Calculated properties

According to r²SCAN+rVV10, the band of the Hf-O stretch of OH bonded to Hf (mixed with the bend of OH bonded to Hf; the lower in wavenumber of 2 such; one mode per cell) at the reacting site before the step Hf-O-H* + SiMe3(NMe2) → Hf-O-SiMe3* + HNMe2 (earlier: HfCl4 binds at O-H and loses Cl as HCl, then H2O replaces the grafted group's Cl with OH, releasing HCl (three times)) on (101) surface of α-cristobalite SiO$_{2}$ with 4.9 Q³ silanols/nm² (in-plane cell area of 1.6 nm²) (remark: less sure, as it couples to atoms that were held) has a relative weight of the specified vibration in the band of 55 %.